Calculated properties

HSE06+D3(BJ) gives C54H58Sn2 (space group P-1) a calculated bandgap of 1.08 eV. DFT-HSE06 predicts that Ni7Ge (space group P-6m2) (+3.6% biaxial strain parallel to (0001)) (remark: doubtful: the cell isn't fully relaxed) has a calculated bandgap of 0.00 eV. DFT-r2SCAN gives cubic perovskite SrSiO3 a calculated bandgap of 3.67 eV. DFT-PBEsol gives MnFeCu2Te4 (space group P-42m) a calculated bandgap of 0.00 eV.